DFT results

| Crystal | Symmetry | Method | Modulus of rigidity (G) [GPa] | Modulus of elasticity in tension [GPa] |
|---|---|---|---|---|
| TlPb | P63/mmc | DFT (LDA) | 8 | 23 |